- A7 Sb, +1% [1-100] uniaxial strain: PBE+D3(BJ) calculated VBM–CBM gap 0.00 eV; vs expt.: unstrained Sb (amorphous): band gap = 0.1 eV